compound & system & method & remark & change in adsorption energy from the clean surface (positive if weaker) [eV] \\
\hline
H atom adsorbed on Mo(110) at an O precoverage of 9.1 nm⁻² & supercell area of 1.75 nm² & r²SCAN+rVV10//rev-vdW-DF2 & the same calculation in rev-vdW-DF2 missed its lab check on clean surfaces; the clean surface's cell may differ in width & 0.16 \\